We ran B2GP-PLYP-D3(BJ)//ωB97X-D3(BJ) on dissociative ionization of gaseous AlF3(CO) into AlF2(CO) + F⁺ + 2 e⁻ by electron impact (remark: not checked against measurements) and found that its 0 K thermochemical threshold energy is 24.24 eV.
We ran CCSD(T)//ωB97X-D3(BJ) on dissociative ionization of gaseous NbOBr2 into NbBr2 + O⁺ + 2 e⁻ by electron impact (remark: not checked against measurements; some of this molecule's thresholds have a large triples correction) and found that its 0 K thermochemical threshold energy is 20.97 eV.
When the Ti(OH)2 + O⁻ channel of DEA to gaseous TiO(OH)2 is calculated with CCSD(T)//ωB97X-D3(BJ) (remark: not checked against measurements; some of this molecule's thresholds have a large triples correction), the 0 K thermochemical threshold energy is 5.67 eV.
We ran PBE0-D3(BJ)//ωB97X-D3(BJ) on the gas-phase ion-pair formation e⁻ + NiCp2 → NiCp⁺ + Cp⁻ + e⁻ (remark: not checked against measurements) and found that its 0 K thermochemical threshold energy is 8.51 eV.